Compound & Case & Method & Remark & ΔE_sub [eV] \\
\hline
312 MAX phase Zr3C2Sn & molybdenum atom occupying a zirconium lattice site (3-fold site), 1/18 substitution & HSE06 & doubtful & 2.4 \\